{"formula": "Nb₂NiO₆", "sg": "P4₂/mnm", "xc": "DFT (HSE06)", "band gap of the HSE06 run from which G0W0 starts [eV]": 3.56}
{"formula": "RuAg₂CO₂F₆", "sg": "P1̄", "case": "start: HSE06", "xc": "DFT (HSE06)", "band gap of the HSE06 run from which G0W0 starts [eV]": 2.48}